With r2SCAN+rVV10, we obtain for Ir-193 Moessbauer spectrometry of IrHgBr$_6$ in No. 12 a QS(Ir) of -1.94 mm/s, a main component V$_{zz}$ of the EFG tensor at Ir of -11.8 ×10²¹ V/m² and a η$_Q$(Ir) of 0.65. With DFT (r2SCAN), we obtain for Ir-193 Moessbauer spectrometry of Al$_4$PdIrBa$_2$ in No. 38 a QS(Ir) of 4.39 mm/s, a main component V$_{zz}$ of the EFG tensor at Ir of 28.4 ×10²¹ V/m² and a η$_Q$(Ir) of 0.15. With DFT (r2SCAN), we obtain for Au-197 Moessbauer spectrometry of InAu$_6$O$_8$Cl in No. 225 a QS(Au) of 1.58 mm/s, a main component V$_{zz}$ of the EFG tensor at Au of 14.4 ×10²¹ V/m² and a η$_Q$(Au) of 0.49. With DFT (r2SCAN), we obtain for Au-197 Moessbauer spectrometry of AuCu$_3$Mg$_4$ in No. 123 a QS(Au) of 0.06 mm/s. Calculations on the 197Au Mössbauer spectrum of YSc2Au4Si4 in Immm with DFT (r2SCAN) yield a QS(Au) of -0.84 mm/s, a main component V$_{zz}$ of the EFG tensor at Au of -7.53 ×10²¹ V/m² and a η$_Q$(Au) of 0.56. With DFT (r2SCAN), we obtain for Ir-193 Moessbauer spectrometry of GaIrRhSc in No. 47 a QS(Ir) of 2.74 mm/s, a main component V$_{zz}$ of the EFG tensor at Ir of 16.2 ×10²¹ V/m² and a η$_Q$(Ir) of 0.79. With r2SCAN+rVV10, we obtain for Ir-193 Moessbauer spectrometry of IrNb$_2$S$_6$ in No. 12 a QS(Ir) of 1.74 mm/s, a main component V$_{zz}$ of the EFG tensor at Ir of 11.3 ×10²¹ V/m² and a η$_Q$(Ir) of 0.11. Calculations on the 193Ir Mössbauer spectrum of Ce2Ir3Be in R-3m with DFT (r2SCAN) yield a QS(Ir) of 6.65 mm/s, a main component V$_{zz}$ of the EFG tensor at Ir of 41.9 ×10²¹ V/m² and a η$_Q$(Ir) of 0.43. Calculations on Ir-193 Moessbauer spectrometry of Zn$_2$IrSr in No. 160 with DFT (r2SCAN) yield a QS(Ir) of 2.85 mm/s, a main component V$_{zz}$ of the EFG tensor at Ir of 18.5 ×10²¹ V/m² and a η$_Q$(Ir) of 0.00. Calculations on the 197Au Mössbauer spectrum of Mg4Pd2AgAu in R-3m with DFT (r2SCAN) yield a QS(Au) of -0.02 mm/s. With DFT (r2SCAN), we obtain for Ir-193 Moessbauer spectrometry of Ir$_2$NiMn in No. 123 a QS(Ir) of 1.36 mm/s, a main component V$_{zz}$ of the EFG tensor at Ir of 8.80 ×10²¹ V/m² and a η$_Q$(Ir) of 0.07. Calculations on the 193Ir Mössbauer spectrum of LaIrAl2 in Cmcm with DFT (r2SCAN) yield a QS(Ir) of 4.23 mm/s, a main component V$_{zz}$ of the EFG tensor at Ir of 27.2 ×10²¹ V/m² and a η$_Q$(Ir) of 0.22. Calculations on Ir-193 Moessbauer spectrometry of IrFe$_4$ in No. 87 with DFT (r2SCAN) yield a QS(Ir) of 0.45 mm/s, a main component V$_{zz}$ of the EFG tensor at Ir of 2.90 ×10²¹ V/m² and a η$_Q$(Ir) of 0.00. With DFT (r2SCAN), we obtain for the 193Ir Mössbauer spectrum of RhIrPt14 in Amm2 a QS(Ir) of 0.34 mm/s, a main component V$_{zz}$ of the EFG tensor at Ir of 2.14 ×10²¹ V/m² and a η$_Q$(Ir) of 0.44. With DFT (r2SCAN), we obtain for Au-197 Moessbauer spectrometry of In$_3$AuCa$_6$ in No. 11 a QS(Au) of 1.30 mm/s, a main component V$_{zz}$ of the EFG tensor at Au of 12.1 ×10²¹ V/m² and a η$_Q$(Au) of 0.23. With DFT (r2SCAN), we obtain for the 193Ir Mössbauer spectrum of YIrZn in Cmcm a QS(Ir) of 2.67 mm/s, a main component V$_{zz}$ of the EFG tensor at Ir of 15.5 ×10²¹ V/m² and a η$_Q$(Ir) of 0.85.